1. reduced-density amorphous InGaZnO$_{4}$ (ρ = 4.75 g cm⁻³), In atom (with a share of the trapped electrons; neighbours O at 2.13, 2.15, 2.19, 2.22 and 2.46 Å; nearest metal Ga at 2.62 Å; 3.14 Å from the defect) at interstitial H (charge -1; as a hydroxyl; nearest metals Ga at 2.4 Å, Zn at 2.5 Å, In at 2.5 Å, Zn at 3.0 Å and In at 3.0 Å): r²SCAN (remark: such values missed their lab check, which had only other elements; a learned potential made the glass; it may ionize in a larger cell; metals trap two of the electrons, and in HSE06 such forms are almost never as stable as charge +1) quadrupole coupling constant C_Q of ¹¹⁵In -145 MHz, EFG asymmetry parameter η 0.72